Simulation summary

| Formula | Symmetry | Case | Method | Result | expt. |
|---|---|---|---|---|---|
| zinc-blende ZnS | F-43m | -1% uniaxial strain along [001] | PBEsol+U+D3(BJ)-ATM | static dielectric constant ε<sub>0</sub> 8 | unstrained ZnS (sphalerite, F-43m): static permittivity 8.3 (at 10^12 Hz) |
| hexagonal InTi<sub>6</sub>Ge | P-6m2 | - | PBEsol | V/N 16 Å^3/atom | - |